Computed values

compound	space group	theory	result
MoPt2	Immm	r²SCAN	second-order elastic constant C44 192 GPa; second-order elastic constant C55 97.6 GPa; second-order elastic constant C66 178 GPa
NaYbCu2F8	I422, no. 97	r²SCAN	shortest Cu–F bond length 1.89 Å; shortest Yb–F bond length 2.24 Å; shortest Na–F bond length 2.38 Å